Calculated properties

Calculations on cubic Fr2MoAgCl6 (space group Fm-3m) with optPBE-vdW yield a magnetic moment of 0.30 μB per atom.
Calculations on monoclinic Pb3Zn3Te5Se (space group Cm) with rVV10 yield a formation energy of -0.26 eV per atom.
With DFT-LDA, we obtain for BaMgZnAl (space group F-43m) (at 1.5 GPa) a lowest optical phonon at the zone centre (negative if imaginary) of 96.21 cm⁻¹.
With HSE06 hybrid DFT, we obtain for cubic MgHfIrGa (space group F-43m) a lattice constant a of 6.372 Å, a density of 11.93 g/cm³, a mean distance to the nearest neighbour of 2.759 Å and a mean distance from Hf to its 8 nearest neighbours of 2.759 Å.